Relaxed structures from a DFT study of Rh on Nb's site at the 1/2⟨111⟩ screw dislocation in Nb (Im-3m)

They can include metastable forms and reference structures, such as a clean host or a free molecule. Learned potentials proposed many of the starting structures, and made any amorphous part.

The defect in the dipole's cell (Nb404Rh), relaxed in PBEsol with the first 222 atoms held:
405
Lattice="20.0833 -20.8592 1.4861 20.0833 20.8592 -1.4861 0 0 8.5031" pbc="T T T"
Nb 20.99 17.399 -1.175
Nb 11.526 10.426 -0.655
Nb 15.645 8.146 -0.403
Nb 15.648 12.7 -0.422
Nb 23.69 12.772 -0.394
Nb 19.711 10.424 -0.332
Nb 19.703 15.042 -0.294
Nb 15.62 3.591 -0.241
Nb 6.013 5.881 -0.106
Nb 19.572 19.676 -0.13
Nb 15.473 -1.025 0.122
Nb 10.142 3.651 0.221
Nb 10.147 8.156 0.206
Nb 4.822 -1.022 0.353
Nb 26.31 12.783 0.428
Nb 14.277 5.873 0.534
Nb 14.278 10.423 0.451
Nb 11.457 -8.085 0.644
Nb 11.462 -3.385 0.558
Nb 18.362 8.129 0.621
Nb 18.365 12.718 0.604
Nb 22.359 15.099 0.624
Nb 8.775 1.329 0.714
Nb 4.669 3.598 0.686
Nb 18.322 17.317 0.713
Nb 7.535 -5.726 0.917
Nb 14.212 1.311 0.86
Nb 8.76 5.883 1.038
Nb 18.024 -5.757 1.225
Nb 3.562 -3.392 1.203
Nb 7.447 -1.036 1.178
Nb 18.022 -15.104 1.255
Nb 22.016 -12.722 1.275
Nb 18.009 -10.43 1.293
Nb 14.088 -3.372 1.294
Nb 12.903 8.155 1.34
Nb 26.103 -10.428 1.428
Nb 14.072 -8.076 1.438
Nb 3.401 1.272 1.47
Nb 12.898 3.611 1.486
Nb 17.011 10.423 1.508
Nb 24.991 15.132 1.475
Nb 17.003 5.857 1.586
Nb 21.047 12.747 1.558
Nb 17.01 14.989 1.551
Nb 10.148 -5.739 1.67
Nb 10.145 -1.034 1.655
Nb 20.99 17.399 1.659
Nb 7.389 3.617 1.793
Nb 20.809 -19.681 2.008
Nb 6.207 -3.37 2.03
Nb 16.736 -3.391 2.119
Nb 12.847 -1.041 2.131
Nb 20.678 -15.047 2.173
Nb 20.67 -10.429 2.211
Nb 11.53 5.879 2.225
Nb 11.526 10.426 2.18
Nb 16.691 -12.777 2.273
Nb 24.733 -12.705 2.3
Nb 16.692 -8.084 2.259
Nb 2.158 -1.094 2.29
Nb 12.761 -5.727 2.421
Nb 6.077 1.315 2.434
Nb 15.645 8.146 2.431
Nb 15.648 12.7 2.413
Nb 23.69 12.772 2.44
Nb 28.855 -10.43 2.534
Nb 19.711 10.424 2.502
Nb 19.703 15.042 2.541
Nb 11.511 1.324 2.578
Nb 15.62 3.591 2.593
Nb 8.84 -8.084 2.707
Nb 6.013 5.881 2.729
Nb 19.572 19.676 2.705
Nb 8.831 -3.384 2.768
Nb 15.473 -1.025 2.956
Nb 10.147 8.156 3.04
Nb 19.392 -17.403 3.054
Nb 19.336 -8.107 3.14
Nb 10.142 3.651 3.055
Nb 23.371 -14.994 3.162
Nb 19.334 -12.752 3.156
Nb 23.37 -10.428 3.205
Nb 15.388 -5.726 3.211
Nb 4.822 -1.022 3.187
Nb 15.38 -10.431 3.275
Nb 14.278 10.423 3.285
Nb 26.31 12.783 3.262
Nb 27.473 -12.699 3.39
Nb 11.462 -3.385 3.392
Nb 14.277 5.873 3.369
Nb 18.365 12.718 3.439
Nb 11.457 -8.085 3.478
Nb 8.775 1.329 3.548
Nb 4.669 3.598 3.52
Nb 18.362 8.129 3.456
Nb 22.359 15.099 3.459
Nb 18.322 17.317 3.547
Nb 14.212 1.311 3.694
Nb 7.535 -5.726 3.752
Nb 8.76 5.883 3.872
Nb 22.059 -17.322 4
Nb 3.562 -3.392 4.038
Nb 7.447 -1.036 4.012
Nb 18.022 -15.104 4.089
Nb 22.016 -12.722 4.109
Nb 18.009 -10.43 4.128
Nb 18.024 -5.757 4.059
Nb 14.088 -3.372 4.128
Nb 12.903 8.155 4.175
Nb 26.103 -10.428 4.262
Nb 14.072 -8.076 4.272
Nb 3.401 1.272 4.305
Nb 12.898 3.611 4.321
Nb 17.011 10.423 4.342
Nb 24.991 15.132 4.309
Nb 17.003 5.857 4.421
Nb 21.047 12.747 4.392
Nb 17.01 14.989 4.386
Nb 10.148 -5.739 4.504
Nb 10.145 -1.034 4.489
Nb 20.99 17.399 4.494
Nb 7.389 3.617 4.627
Nb 20.809 -19.681 4.843
Nb 6.207 -3.37 4.864
Nb 20.678 -15.047 5.007
Nb 20.67 -10.429 5.046
Nb 16.736 -3.391 4.953
Nb 12.847 -1.041 4.966
Nb 11.526 10.426 5.014
Nb 16.691 -12.777 5.107
Nb 24.733 -12.705 5.135
Nb 16.692 -8.084 5.093
Nb 2.158 -1.094 5.124
Nb 11.53 5.879 5.059
Nb 15.648 12.7 5.247
Nb 12.761 -5.727 5.255
Nb 6.077 1.315 5.268
Nb 15.645 8.146 5.265
Nb 19.711 10.424 5.336
Nb 23.69 12.772 5.275
Nb 28.855 -10.43 5.368
Nb 11.511 1.324 5.412
Nb 15.62 3.591 5.428
Nb 19.703 15.042 5.375
Nb 8.84 -8.084 5.541
Nb 19.572 19.676 5.539
Nb 8.831 -3.384 5.602
Nb 6.013 5.881 5.563
Nb 15.473 -1.025 5.79
Nb 19.392 -17.404 5.888
Nb 10.142 3.651 5.89
Nb 10.147 8.156 5.874
Nb 23.371 -14.994 5.996
Nb 19.334 -12.752 5.99
Nb 23.37 -10.427 6.039
Nb 19.336 -8.107 5.975
Nb 15.388 -5.726 6.045
Nb 4.822 -1.022 6.022
Nb 15.38 -10.431 6.11
Nb 14.278 10.423 6.12
Nb 26.31 12.783 6.096
Nb 27.473 -12.699 6.225
Nb 11.462 -3.385 6.226
Nb 14.277 5.873 6.203
Nb 11.457 -8.085 6.313
Nb 18.362 8.129 6.29
Nb 18.365 12.718 6.273
Nb 22.359 15.099 6.293
Nb 8.775 1.329 6.382
Nb 4.669 3.598 6.355
Nb 18.322 17.317 6.382
Nb 14.212 1.311 6.529
Nb 7.535 -5.726 6.586
Nb 8.76 5.883 6.706
Nb 22.059 -17.322 6.834
Nb 7.447 -1.036 6.847
Nb 18.022 -15.104 6.923
Nb 22.016 -12.722 6.943
Nb 18.024 -5.757 6.894
Nb 3.562 -3.392 6.872
Nb 18.009 -10.43 6.962
Nb 14.088 -3.372 6.962
Nb 12.903 8.155 7.009
Nb 26.103 -10.428 7.097
Nb 14.072 -8.075 7.106
Nb 3.401 1.272 7.139
Nb 24.991 15.132 7.143
Nb 12.898 3.611 7.155
Nb 17.011 10.423 7.177
Nb 21.047 12.747 7.226
Nb 17.01 14.989 7.22
Nb 10.148 -5.739 7.339
Nb 10.145 -1.034 7.324
Nb 17.003 5.857 7.255
Nb 7.389 3.617 7.461
Nb 20.809 -19.681 7.677
Nb 6.207 -3.37 7.699
Nb 20.678 -15.047 7.841
Nb 16.736 -3.391 7.787
Nb 12.847 -1.041 7.8
Nb 16.691 -12.777 7.942
Nb 20.67 -10.429 7.88
Nb 16.692 -8.084 7.927
Nb 11.53 5.879 7.894
Nb 24.733 -12.705 7.969
Nb 2.158 -1.094 7.958
Nb 12.761 -5.727 8.089
Nb 6.077 1.315 8.103
Nb 28.855 -10.43 8.202
Nb 11.511 1.324 8.247
Nb 8.84 -8.084 8.375
Nb 8.831 -3.384 8.437
Nb 19.392 -17.403 8.723
Nb 23.371 -14.994 8.831
Nb 19.334 -12.752 8.824
Nb 19.336 -8.107 8.809
Nb 15.38 -10.431 8.944
Nb 23.37 -10.427 8.874
Nb 15.388 -5.726 8.88
Nb 27.473 -12.699 9.059
Nb 22.059 -17.322 9.669
Nb 27.618 10.422 -0.592
Nb 23.691 8.078 -0.383
Nb 19.699 5.806 -0.263
Nb 34.166 3.361 -0.151
Nb 19.571 1.175 -0.067
Nb 30.172 1.03 0.183
Nb 30.221 5.71 0.209
Nb 27.486 -3.586 0.399
Nb 36.977 -1.275 0.41
Nb 26.31 8.066 0.446
Nb 26.287 3.371 0.583
Nb 22.373 10.426 0.587
Nb 32.919 1.03 0.697
Nb 36.818 3.387 0.676
Nb 22.356 5.753 0.653
Nb 31.619 -5.887 0.843
Nb 22.253 1.091 0.849
Nb 18.317 3.532 0.762
Nb 26.193 -1.271 1.011
Nb 18.142 -1.097 1.014
Nb 32.835 5.709 0.961
Nb 22.076 -3.533 1.114
Nb 35.711 -3.601 1.193
Nb 31.6 -1.311 1.168
Nb 28.926 8.065 1.236
Nb 22.021 -8.132 1.259
Nb 26.106 -5.864 1.345
Nb 28.899 3.362 1.32
Nb 12.906 12.696 1.323
Nb 25.003 10.425 1.439
Nb 14.068 -12.794 1.45
Nb 35.553 1.018 1.527
Nb 24.986 5.725 1.508
Nb 21.044 8.103 1.573
Nb 10.148 -10.437 1.682
Nb 30.231 -8.16 1.673
Nb 30.248 -3.665 1.663
Nb 20.991 3.451 1.699
Nb 24.909 1.036 1.751
Nb 16.893 1.266 1.821
Nb 20.822 -1.181 1.94
Nb 31.53 3.36 1.935
Nb 34.368 -5.884 1.984
Nb 31.54 8.071 2.006
Nb 20.686 -5.812 2.141
Nb 24.77 -3.584 2.123
Nb 28.907 -1.386 2.211
Nb 27.618 10.422 2.243
Nb 24.738 -8.146 2.283
Nb 34.304 -1.319 2.281
Nb 27.615 5.7 2.292
Nb 38.223 1.089 2.423
Nb 12.763 -10.437 2.471
Nb 28.849 -5.881 2.492
Nb 27.556 1.014 2.521
Nb 23.69 8.078 2.456
Nb 23.654 3.384 2.592
Nb 19.7 5.806 2.572
Nb 34.172 3.361 2.682
Nb 19.573 1.175 2.764
Nb 32.996 -3.622 2.921
Nb 23.511 -1.259 2.881
Nb 19.402 -3.458 3.006
Nb 30.235 1.016 3.016
Nb 30.233 5.727 3.05
Nb 23.383 -5.855 3.128
Nb 15.385 -15.141 3.238
Nb 27.483 -3.611 3.24
Nb 36.983 -1.276 3.243
Nb 26.311 8.068 3.279
Nb 27.477 -8.156 3.373
Nb 26.298 3.349 3.417
Nb 22.372 10.426 3.421
Nb 32.934 1.026 3.532
Nb 36.822 3.388 3.51
Nb 22.357 5.75 3.489
Nb 18.316 3.532 3.595
Nb 31.623 -5.89 3.679
Nb 22.239 1.088 3.693
Nb 18.141 -1.096 3.847
Nb 32.84 5.711 3.795
Nb 22.077 -3.528 3.946
Nb 26.189 -1.291 3.862
Nb 35.712 -3.602 4.028
Nb 31.62 -1.336 4.011
Nb 22.02 -8.132 4.094
Nb 28.909 3.355 4.147
Nb 28.922 8.067 4.072
Nb 26.11 -5.866 4.181
Nb 12.907 12.696 4.158
Nb 14.07 -12.793 4.285
Nb 24.991 5.725 4.335
Nb 25.004 10.425 4.274
Nb 35.562 1.018 4.359
Nb 21.045 8.102 4.409
Nb 10.149 -10.437 4.516
Nb 30.233 -8.161 4.509
Nb 30.245 -3.654 4.499
Nb 20.988 3.452 4.533
Nb 24.93 1.029 4.591
Nb 16.891 1.267 4.655
Nb 34.371 -5.888 4.82
Nb 20.816 -1.184 4.773
Nb 31.545 3.379 4.771
Nb 31.539 8.073 4.842
Nb 24.769 -3.587 4.949
Nb 20.687 -5.81 4.975
Nb 28.889 -1.329 5.029
Nb 24.739 -8.146 5.119
Nb 34.306 -1.322 5.118
Nb 27.62 5.702 5.133
Nb 27.62 10.421 5.077
Nb 12.764 -10.435 5.305
Nb 28.852 -5.88 5.327
Nb 38.222 1.089 5.259
Nb 23.69 8.078 5.29
Nb 23.652 3.379 5.425
Nb 19.699 5.806 5.406
Nb 27.566 1.03 5.468
Nb 34.171 3.364 5.516
Nb 19.572 1.176 5.598
Nb 23.51 -1.255 5.723
Nb 32.992 -3.623 5.759
Nb 19.4 -3.457 5.84
Nb 30.295 1.029 5.836
Nb 30.231 5.726 5.875
Nb 23.385 -5.854 5.964
Nb 15.387 -15.139 6.074
Nb 27.491 -3.588 6.075
Nb 36.979 -1.277 6.079
Nb 26.31 8.062 6.113
Nb 27.478 -8.153 6.209
Nb 26.282 3.364 6.255
Nb 36.819 3.389 6.346
Nb 22.359 5.749 6.323
Nb 22.374 10.424 6.255
Nb 32.944 1.029 6.366
Nb 18.315 3.532 6.431
Nb 31.618 -5.881 6.511
Nb 22.235 1.091 6.519
Nb 32.838 5.713 6.632
Nb 26.179 -1.28 6.69
Nb 18.141 -1.095 6.683
Nb 22.081 -3.53 6.781
Nb 22.022 -8.13 6.928
Nb 35.711 -3.603 6.864
Nb 31.589 -1.333 6.854
Nb 28.926 8.069 6.903
Nb 26.109 -5.859 7.015
Nb 28.895 3.347 6.997
Nb 12.907 12.695 6.991
Nb 14.07 -12.792 7.121
Nb 25.005 10.425 7.108
Nb 35.558 1.019 7.195
Nb 24.994 5.711 7.178
Nb 21.045 8.102 7.242
Nb 30.232 -8.158 7.343
Nb 30.233 -3.641 7.332
Nb 10.15 -10.435 7.351
Nb 24.902 1.03 7.424
Nb 20.985 3.452 7.368
Nb 16.891 1.267 7.489
Nb 20.815 -1.183 7.606
Nb 31.528 3.367 7.61
Nb 34.367 -5.884 7.653
Nb 31.537 8.071 7.678
Nb 20.687 -5.809 7.81
Nb 24.778 -3.565 7.79
Nb 28.845 -1.269 7.861
Nb 24.739 -8.144 7.953
Nb 34.297 -1.318 7.954
Nb 27.614 5.708 7.965
Nb 12.764 -10.435 8.139
Nb 38.223 1.089 8.093
Nb 28.849 -5.874 8.159
Rh 27.45 1.095 8.247
Nb 23.649 3.385 8.26
Nb 32.988 -3.616 8.589
Nb 23.502 -1.256 8.553
Nb 19.4 -3.457 8.675
Nb 23.384 -5.852 8.794
Nb 15.386 -15.139 8.909
Nb 27.477 -8.155 9.041

The defect in the dipole's cell (Nb404Rh), relaxed in PBEsol with the first 222 atoms held:
405
Lattice="20.0833 -20.8592 1.4861 20.0833 20.8592 -1.4861 0 0 8.5031" pbc="T T T"
Nb 20.99 17.399 -1.175
Nb 27.617 10.427 -0.593
Nb 15.645 8.146 -0.403
Nb 23.69 12.772 -0.394
Nb 19.699 5.807 -0.261
Nb 19.711 10.424 -0.332
Nb 19.703 15.042 -0.294
Nb 15.62 3.591 -0.241
Nb 6.013 5.881 -0.106
Nb 15.473 -1.025 0.122
Nb 10.142 3.651 0.221
Nb 10.147 8.156 0.206
Nb 4.822 -1.022 0.353
Nb 26.31 12.783 0.428
Nb 14.277 5.873 0.534
Nb 11.457 -8.085 0.644
Nb 11.462 -3.385 0.558
Nb 18.362 8.129 0.621
Nb 22.372 10.425 0.586
Nb 18.365 12.718 0.604
Nb 22.359 15.099 0.624
Nb 8.775 1.329 0.714
Nb 4.669 3.598 0.686
Nb 18.316 3.533 0.764
Nb 7.535 -5.726 0.917
Nb 14.212 1.311 0.86
Nb 8.76 5.883 1.038
Nb 18.024 -5.757 1.225
Nb 3.562 -3.392 1.203
Nb 7.447 -1.036 1.178
Nb 18.022 -15.104 1.255
Nb 22.016 -12.722 1.275
Nb 18.009 -10.43 1.293
Nb 14.088 -3.372 1.294
Nb 12.903 8.155 1.34
Nb 14.072 -8.076 1.438
Nb 25.001 10.426 1.438
Nb 3.401 1.272 1.47
Nb 12.898 3.611 1.486
Nb 17.011 10.423 1.508
Nb 24.991 15.132 1.475
Nb 17.003 5.857 1.586
Nb 21.045 8.102 1.573
Nb 21.047 12.747 1.558
Nb 10.149 -10.432 1.682
Nb 10.148 -5.739 1.67
Nb 10.145 -1.034 1.655
Nb 20.99 17.399 1.659
Nb 16.892 1.268 1.823
Nb 7.389 3.617 1.793
Nb 20.809 -19.681 2.008
Nb 6.207 -3.37 2.03
Nb 16.736 -3.391 2.119
Nb 12.847 -1.041 2.131
Nb 20.678 -15.047 2.173
Nb 20.67 -10.429 2.211
Nb 11.53 5.879 2.225
Nb 27.617 10.427 2.242
Nb 16.691 -12.777 2.273
Nb 24.733 -12.705 2.3
Nb 16.692 -8.084 2.259
Nb 2.158 -1.094 2.29
Nb 12.761 -5.727 2.421
Nb 6.077 1.315 2.434
Nb 15.645 8.146 2.431
Nb 23.69 12.772 2.44
Nb 12.764 -10.432 2.472
Nb 19.711 10.424 2.502
Nb 19.703 15.042 2.541
Nb 11.511 1.324 2.578
Nb 15.62 3.591 2.593
Nb 19.699 5.807 2.573
Nb 8.84 -8.084 2.707
Nb 6.013 5.881 2.729
Nb 8.831 -3.384 2.768
Nb 15.473 -1.025 2.956
Nb 10.147 8.156 3.04
Nb 19.392 -17.403 3.054
Nb 19.336 -8.107 3.14
Nb 10.142 3.651 3.055
Nb 23.371 -14.994 3.162
Nb 19.334 -12.752 3.156
Nb 15.388 -5.726 3.211
Nb 4.822 -1.022 3.187
Nb 15.38 -10.431 3.275
Nb 26.31 12.783 3.262
Nb 27.473 -12.699 3.39
Nb 11.462 -3.385 3.392
Nb 14.277 5.873 3.369
Nb 22.372 10.425 3.42
Nb 18.365 12.718 3.439
Nb 11.457 -8.085 3.478
Nb 8.775 1.329 3.548
Nb 4.669 3.598 3.52
Nb 18.362 8.129 3.456
Nb 22.359 15.099 3.459
Nb 18.316 3.533 3.599
Nb 14.212 1.311 3.694
Nb 7.535 -5.726 3.752
Nb 8.76 5.883 3.872
Nb 22.059 -17.322 4
Nb 3.562 -3.392 4.038
Nb 7.447 -1.036 4.012
Nb 18.022 -15.104 4.089
Nb 22.016 -12.722 4.109
Nb 18.009 -10.43 4.128
Nb 18.024 -5.757 4.059
Nb 14.088 -3.372 4.128
Nb 12.903 8.155 4.175
Nb 14.072 -8.076 4.272
Nb 3.401 1.272 4.305
Nb 12.898 3.611 4.321
Nb 17.011 10.423 4.342
Nb 25.001 10.426 4.272
Nb 24.991 15.132 4.309
Nb 17.003 5.857 4.421
Nb 21.044 8.102 4.407
Nb 21.047 12.747 4.392
Nb 10.149 -10.432 4.517
Nb 10.148 -5.739 4.504
Nb 10.145 -1.034 4.489
Nb 20.99 17.399 4.494
Nb 7.389 3.617 4.627
Nb 16.892 1.268 4.657
Nb 20.809 -19.681 4.843
Nb 6.207 -3.37 4.864
Nb 20.678 -15.047 5.007
Nb 20.67 -10.429 5.046
Nb 16.736 -3.391 4.953
Nb 12.847 -1.041 4.966
Nb 16.691 -12.777 5.107
Nb 24.733 -12.705 5.135
Nb 16.692 -8.084 5.093
Nb 2.158 -1.094 5.124
Nb 11.53 5.879 5.059
Nb 27.617 10.427 5.076
Nb 12.764 -10.432 5.306
Nb 12.761 -5.727 5.255
Nb 6.077 1.315 5.268
Nb 15.645 8.146 5.265
Nb 19.711 10.424 5.336
Nb 23.69 12.772 5.275
Nb 11.511 1.324 5.412
Nb 15.62 3.591 5.428
Nb 19.699 5.807 5.407
Nb 19.703 15.042 5.375
Nb 8.84 -8.084 5.541
Nb 8.831 -3.384 5.602
Nb 6.013 5.881 5.563
Nb 15.473 -1.025 5.79
Nb 19.392 -17.404 5.888
Nb 10.142 3.651 5.89
Nb 10.147 8.156 5.874
Nb 23.371 -14.994 5.996
Nb 19.334 -12.752 5.99
Nb 19.336 -8.107 5.975
Nb 15.388 -5.726 6.045
Nb 4.822 -1.022 6.022
Nb 15.38 -10.431 6.11
Nb 26.31 12.783 6.096
Nb 27.473 -12.699 6.225
Nb 11.462 -3.385 6.226
Nb 14.277 5.873 6.203
Nb 11.457 -8.085 6.313
Nb 18.362 8.129 6.29
Nb 22.372 10.425 6.254
Nb 18.365 12.718 6.273
Nb 22.359 15.099 6.293
Nb 8.775 1.329 6.382
Nb 18.316 3.533 6.433
Nb 4.669 3.598 6.355
Nb 14.212 1.311 6.529
Nb 7.535 -5.726 6.586
Nb 8.76 5.883 6.706
Nb 22.059 -17.322 6.834
Nb 7.447 -1.036 6.847
Nb 18.022 -15.104 6.923
Nb 22.016 -12.722 6.943
Nb 18.024 -5.757 6.894
Nb 3.562 -3.392 6.872
Nb 18.009 -10.43 6.962
Nb 14.088 -3.372 6.962
Nb 12.903 8.155 7.009
Nb 14.072 -8.075 7.106
Nb 3.401 1.272 7.139
Nb 25.001 10.426 7.107
Nb 24.991 15.132 7.143
Nb 12.898 3.611 7.155
Nb 21.045 8.102 7.242
Nb 17.011 10.423 7.177
Nb 21.047 12.747 7.226
Nb 10.148 -5.739 7.339
Nb 10.145 -1.034 7.324
Nb 17.003 5.857 7.255
Nb 10.149 -10.432 7.351
Nb 16.892 1.268 7.491
Nb 7.389 3.617 7.461
Nb 20.809 -19.681 7.677
Nb 6.207 -3.37 7.699
Nb 20.678 -15.047 7.841
Nb 16.736 -3.391 7.787
Nb 12.847 -1.041 7.8
Nb 16.691 -12.777 7.942
Nb 20.67 -10.429 7.88
Nb 16.692 -8.084 7.927
Nb 11.53 5.879 7.894
Nb 24.733 -12.705 7.969
Nb 2.158 -1.094 7.958
Nb 12.764 -10.432 8.14
Nb 12.761 -5.727 8.089
Nb 6.077 1.315 8.103
Nb 11.511 1.324 8.247
Nb 8.84 -8.084 8.375
Nb 8.831 -3.384 8.437
Nb 19.392 -17.403 8.723
Nb 23.371 -14.994 8.831
Nb 19.334 -12.752 8.824
Nb 19.336 -8.107 8.809
Nb 15.38 -10.431 8.944
Nb 15.388 -5.726 8.88
Nb 27.473 -12.699 9.059
Nb 22.059 -17.322 9.669
Nb 11.526 10.426 -0.655
Nb 23.689 8.081 -0.38
Nb 15.649 12.705 -0.424
Nb 34.165 3.356 -0.153
Nb 19.576 1.175 -0.069
Nb 19.57 19.677 -0.127
Nb 30.195 0.989 0.238
Nb 30.236 5.722 0.212
Nb 27.498 -3.582 0.383
Nb 36.973 -1.275 0.408
Nb 26.31 8.072 0.442
Nb 14.278 10.427 0.45
Nb 26.288 3.375 0.584
Nb 32.902 1.026 0.703
Nb 36.815 3.382 0.676
Nb 22.357 5.754 0.653
Nb 18.32 17.32 0.713
Nb 31.623 -5.887 0.835
Nb 22.255 1.085 0.857
Nb 26.182 -1.313 1.034
Nb 18.145 -1.095 1.016
Nb 32.846 5.717 0.958
Nb 22.081 -3.532 1.115
Nb 31.584 -1.35 1.149
Nb 35.703 -3.592 1.19
Nb 28.925 8.075 1.235
Nb 22.02 -8.133 1.259
Nb 28.916 3.362 1.317
Nb 12.909 12.694 1.324
Nb 14.071 -12.791 1.45
Nb 26.103 -10.428 1.429
Nb 26.114 -5.88 1.351
Nb 35.549 1.013 1.527
Nb 24.993 5.722 1.503
Nb 17.006 14.995 1.549
Nb 30.233 -8.159 1.672
Nb 30.26 -3.684 1.692
Nb 24.924 1.022 1.749
Nb 20.99 3.45 1.703
Nb 20.819 -1.183 1.943
Nb 34.365 -5.879 1.981
Nb 31.547 3.376 1.951
Nb 31.542 8.076 2.005
Nb 20.689 -5.81 2.14
Nb 24.784 -3.594 2.119
Nb 28.866 -1.336 2.083
Nb 11.528 10.422 2.178
Nb 24.739 -8.147 2.285
Nb 34.295 -1.315 2.282
Nb 27.622 5.72 2.291
Nb 38.22 1.089 2.425
Nb 15.652 12.701 2.41
Nb 28.853 -10.43 2.533
Nb 28.854 -5.883 2.494
Nb 27.544 1.035 2.548
Nb 23.689 8.081 2.453
Nb 23.641 3.391 2.592
Nb 34.167 3.358 2.679
Nb 19.571 19.677 2.707
Nb 19.572 1.176 2.765
Nb 32.985 -3.616 2.917
Nb 23.494 -1.271 2.897
Nb 19.399 -3.458 3.006
Nb 30.235 5.728 3.045
Nb 23.385 -5.856 3.127
Nb 30.215 1.005 3.073
Nb 15.389 -15.142 3.238
Nb 23.37 -10.426 3.207
Nb 27.499 -3.602 3.227
Nb 36.977 -1.275 3.243
Nb 26.311 8.074 3.277
Nb 14.279 10.424 3.286
Nb 27.483 -8.157 3.377
Nb 26.287 3.378 3.413
Nb 32.925 1.028 3.535
Nb 36.818 3.384 3.51
Nb 22.354 5.754 3.488
Nb 18.319 17.319 3.549
Nb 31.625 -5.897 3.68
Nb 22.249 1.088 3.693
Nb 18.141 -1.094 3.849
Nb 32.847 5.719 3.795
Nb 26.188 -1.311 3.86
Nb 35.705 -3.597 4.025
Nb 22.076 -3.535 3.952
Nb 31.571 -1.337 3.984
Nb 22.02 -8.131 4.095
Nb 28.927 8.075 4.07
Nb 26.109 -5.879 4.176
Nb 28.921 3.377 4.157
Nb 12.908 12.696 4.154
Nb 14.072 -12.79 4.285
Nb 26.103 -10.427 4.266
Nb 24.991 5.725 4.333
Nb 35.549 1.013 4.364
Nb 17.006 14.993 4.385
Nb 30.236 -8.166 4.507
Nb 30.237 -3.641 4.523
Nb 20.988 3.449 4.539
Nb 24.911 1.024 4.586
Nb 34.367 -5.881 4.817
Nb 20.817 -1.183 4.778
Nb 31.55 3.373 4.776
Nb 31.543 8.077 4.841
Nb 20.688 -5.808 4.975
Nb 24.776 -3.58 4.959
Nb 28.857 -1.324 5.041
Nb 11.528 10.425 5.014
Nb 24.741 -8.145 5.12
Nb 34.295 -1.318 5.107
Nb 27.623 5.718 5.128
Nb 15.649 12.702 5.244
Nb 28.86 -5.872 5.329
Nb 38.219 1.088 5.26
Nb 23.691 8.078 5.289
Nb 28.855 -10.428 5.37
Nb 27.519 1.077 5.376
Nb 23.645 3.385 5.428
Nb 34.167 3.359 5.516
Nb 19.569 19.676 5.542
Nb 19.571 1.175 5.6
Nb 23.497 -1.264 5.722
Nb 32.973 -3.614 5.756
Nb 19.396 -3.457 5.842
Nb 30.212 1.023 5.906
Nb 30.238 5.723 5.881
Nb 23.373 -10.423 6.04
Nb 23.391 -5.853 5.963
Nb 15.389 -15.142 6.072
Nb 27.494 -3.611 6.056
Nb 36.974 -1.275 6.081
Nb 26.313 8.07 6.112
Nb 14.28 10.423 6.118
Nb 27.483 -8.149 6.214
Nb 26.293 3.371 6.259
Nb 36.815 3.384 6.345
Nb 22.357 5.751 6.322
Nb 32.912 1.01 6.366
Nb 18.318 17.318 6.383
Nb 31.625 -5.897 6.508
Nb 22.249 1.084 6.529
Nb 32.846 5.717 6.63
Nb 26.213 -1.321 6.706
Nb 18.141 -1.094 6.684
Nb 22.076 -3.532 6.782
Nb 31.548 -1.345 6.818
Nb 22.021 -8.129 6.929
Nb 35.7 -3.594 6.857
Nb 28.927 8.076 6.904
Nb 26.119 -5.861 7.023
Nb 28.924 3.364 7.002
Nb 12.907 12.697 6.993
Nb 14.072 -12.791 7.119
Nb 26.104 -10.424 7.099
Nb 35.545 1.013 7.197
Nb 24.995 5.719 7.168
Nb 17.007 14.994 7.218
Nb 30.235 -8.16 7.344
Nb 30.224 -3.624 7.356
Nb 24.936 1.017 7.424
Nb 20.99 3.45 7.373
Nb 34.366 -5.881 7.649
Nb 20.821 -1.185 7.615
Nb 31.543 3.358 7.622
Nb 31.541 8.076 7.674
Nb 20.688 -5.809 7.81
Nb 24.78 -3.586 7.791
Rh 28.833 -1.371 7.823
Nb 34.278 -1.315 7.939
Nb 24.74 -8.143 7.951
Nb 27.622 5.72 7.963
Nb 38.217 1.088 8.094
Nb 28.855 -10.427 8.203
Nb 28.861 -5.86 8.16
Nb 27.566 0.998 8.217
Nb 23.648 3.385 8.26
Nb 32.978 -3.61 8.575
Nb 23.514 -1.271 8.554
Nb 19.4 -3.458 8.675
Nb 23.388 -5.858 8.799
Nb 15.387 -15.143 8.906
Nb 23.37 -10.426 8.875
Nb 27.479 -8.155 9.044
